With r2SCAN, we obtain for Zr5Cd4PbB8 in P-6m2 a density ρ of 7.58 g/cm^3, a cohesive energy per atom of 5.43 eV per atom and a density of states at the Fermi level of 0.263 per eV per atom. With r2SCAN, we obtain for a dilute O solute in LaTiN2 in Pmmn an E_sol(O_N) of -5.60 eV, a solution energy of O on the N site at saturation of 0.93 eV and a relaxation volume of O on the N site of -1.5 Å3. With r2SCAN+rVV10, we obtain for LiGaSiTeSe3 in P1 an incompressibility of 31 GPa. With r2SCAN, we obtain for magnesium disulfate (MgS2O7) in P-1 a density ρ of 2.46 g/cm^3, an energy relative to competing phases of -72 meV atom⁻¹ and a cohesive energy per atom of 4.54 eV per atom. With r2SCAN, we obtain for Mn3InB in Pm-3m a density ρ of 6.73 g/cm^3, a cohesive energy per atom of 3.80 eV per atom and a density of states at the Fermi level of 0.37 per eV per atom. With r2SCAN, we obtain for WPtZn in F-43m a net magnetic moment μ of 0.00 μB/atom. Calculations on Hf3Ti2C in P6_3/mmc with PBEsol yield a ΔH_f of -0.29 eV per atom. With r2SCAN+rVV10, we obtain for a (110)-oriented NaTl2Cd(PO4)3 surface in C2/c an ionization potential (semilocal DFT) of 7.46 eV and an EA (semi-local DFT) of 5.27 eV.